Calculated properties

When CsTi2ZnBi5 in Cmmm, #65 is calculated with r²SCAN+rVV10, the ρ_calc is 8.13 g/cm^3, the formation energy ΔEcp relative to the most competing phases is 36 meV atom⁻¹, the cohesive energy per atom is 3.05 eV atom⁻¹ and the Fermi-level density of states is 0.42 per eV per atom.

When Sr3Bi3O7 in P2_1/m, #11 is calculated with r²SCANh, the formation energy from the elements is -2.08 eV atom⁻¹.

We ran HSE on Ag3AlSb2S6 in R-3 and found that its computed minimum direct energy gap is 2.25 eV.

We ran r²SCAN on NbTcO4 in Pbcn, #60 and found that its V/N is 10.9 Å³ per atom.